Ru(0001) with 1 ML of H in fcc sites, surface Ru atom (bonded to 3 H and 9 Ru, and to Si of the adsorbate; 0.2 Å above the adsorbate-free surface's top heavy atom; one of 2 alike) beside intact adsorbed SiH3, surface concentration Γ = 0.99 nm⁻² by RPBE ΔSCF on r2SCAN+rVV10 geometries (remark: its lab check passed, but had no case like this; a bond of the surface opens) => core-level Ru 3d5/2 binding energy (from the Fermi level, calibrated to one measured line) 280.02 eV, core-level Ru 3d5/2 binding-energy shift (relative to the substrate's own line) 0.02 eV